Simulation summary

all-amorphous HfO2-on-InGaZnO4 stack, Hf atom (bonded to 6 O at 1.96 to 2.41 Å; 2.8 Å from the defect's centre; 4.6 Å into the amorphous HfO2 from the interface) at interstitial H (charge +1; 3.3 Å into the amorphous HfO2 from the interface) in a stack
functional: r²SCAN ΔSCF on HSE06 geometries
remark: atoms' shifts narrowly missed their lab check; one small model of the interface; the frozen core made Hf's shifts 21% too large in test molecules
EB − ⟨EB⟩ for Hf 4f (average taken inside the amorphous HfO2 without the defect): 0.27 eV

Pt(111)/monoclinic HfO2(010)/Pt(111) stack, Hf atom (bonded to 5 O at 1.98 to 2.24 Å and 2 Pt at 3.03 to 3.06 Å; 3.6 Å from the defect's centre; 3.0 Å into the monoclinic HfO2(010) from the electrode's outer plane) at C on O's site (1.3 Å outside the electrode's outer plane) in a stack
functional: LAK ΔSCF on r²SCAN geometries
remark: atoms' shifts narrowly missed their lab check; one small model of the interface; atoms move off their sites; the frozen core made Hf's shifts 21% too large in test molecules
Hf 4f CLS vs. the same atom with the defect absent: 0.14 eV

amorphous HfO2 capacitor with W(110) electrodes and 6.2 excess O atoms per nm², Hf atom (bonded to 6 O at 2.03 to 2.37 Å and 1 H at 2.17 Å; bonded to the added H; 3.0 Å into the amorphous HfO2 from the electrode's outer plane) at H on O's site (1.3 Å outside the electrode's outer plane) in a stack
functional: PBEsol ΔSCF on r²SCAN geometries
remark: atoms' shifts narrowly missed their lab check; one small model of the interface; the stack has a lower, rebuilt form; without the defect, a final state screened by an electron from the metal, up to 1 eV under the poorly screened one; a final state screened by an electron from the metal, up to 1 eV under the poorly screened one; the frozen core made Hf's shifts 21% too large in test molecules
Hf 4f CLS vs. the same atom with the defect absent: -0.15 eV
initial-state contribution to the Hf 4f core-level shift relative to the same atom without the defect: 0.11 eV
Hf 4f chemical shift due to final-state effects, relative to the same atom in the defect-free system: -0.26 eV

o-Hf0.5Zr0.5O2(100) on a-SiO2, Hf atom (bonded to 6 O at 1.97 to 2.70 Å and 1 N at 2.05 Å; bonded to the added N; 1.3 Å into the orthorhombic Hf0.5Zr0.5O2 from the interface) at an O vacancy with added N (charge -1; 0.3 Å into the orthorhombic Hf0.5Zr0.5O2 from the interface) in a stack
functional: r²SCAN ΔSCF on HSE06 geometries
remark: atoms' shifts narrowly missed their lab check; one small model of the interface; the alloy is an ordered stand-in; the frozen core made Hf's shifts 21% too large in test molecules
ΔEB(Hf 4f) relative to the mean defect-free o-Hf0.5Zr0.5O2 line: -0.86 eV

HfO2-on-SiO2 dielectric stack on the (001) surface of silicon, Hf atom (bonded to 5 O at 1.98 to 2.29 Å; 2.1 Å from the defect's centre; 1.2 Å into the amorphous HfO2 from the SiO2/HfO2 interface nearest the channel's upper face) at an O vacancy (charge 0; 2.7 Å into the amorphous HfO2 from the SiO2/HfO2 interface nearest the channel's upper face) in a stack
functional: r²SCAN ΔSCF on HSE06 geometries
remark: atoms' shifts narrowly missed their lab check; one small model of the interface; a final state kept from drawing electrons into an empty level; the frozen core made Hf's shifts 21% too large in test molecules
EB − ⟨EB⟩ for Hf 4f (average taken inside the amorphous HfO2 without the defect): -0.83 eV

monoclinic HfO2, C-on-O substitution paired with a S-on-O substitution, charge +2, on the O site with 3 Hf at 2.04 to 2.14 Å, atom: Hf with 5 O at 2.06 to 2.36 Å, 1 C at 2.16 Å and 1 S at 2.41 Å, 2.2 Å from the defect
functional: r²SCAN ΔSCF
remark: such values missed their lab check, which had only other elements; the frozen core may make Hf's shifts 10 to 20% too large
Hf 4f core-level shift relative to the perfect crystal: -0.45 eV
Hf 4f BE shift due to initial-state effects, relative to the perfect lattice: -0.18 eV
final-state term of the Hf 4f CLS (referenced to the defect-free bulk): -0.27 eV